Simulation summary

crystal & symmetry & case & functional & remark & result \\
\hline
CoTa2 & I4/mcm, no. 140 & Co and Ta on each other's sites, charge: 0 & DFT (r2SCAN) & - & formation energy of a close antisite pair 2.90 eV \\
2H-tungsten(IV) selenide & - & aluminum substituting for tungsten (Al_W) & r2SCAN+rVV10 with HSE06 band edges & further charges may be stable & zero-phonon line for electron capture in charge state 0 0.96 eV; reorganisation energy λ for electron capture by a centre of charge 0 0.07 eV; emission peak energy for radiative electron capture in charge state 0 0.89 eV; emission FWHM at 300 K for electron capture in charge state 0 0.14 eV \\